In₄Se₃S (P3m1) by DFT-LDA -> calculated band gap 0.30 eV
GaB2N2As (Cm) by DFT (PBEsol) (remark: doubtful: the gap is so narrow that the bands may be crossed or inverted) -> calculated band gap 0.10 eV
In₆P₅As (C222), +2% biaxial strain in the (001) plane by DFT (PBEsol) -> calculated band gap 0.17 eV
In₃AlPAs₃ (P3m1) by MS2 -> calculated band gap 0.66 eV
LaSiGeTaO₈ (I4̄m2) by DFT-LDA -> calculated band gap 3.09 eV
CsBa₂PCl₂ (P6̄m2) by TPSS -> calculated band gap 1.50 eV
Ga₃P₂As (P3m1), at 2 GPa by HSE06@PBE -> calculated band gap 2.00 eV
GeScSbSe₂Te₂ (I4̄m2), +2.4% uniaxial strain along [001] by DFT (PBEsol) -> calculated band gap 0.00 eV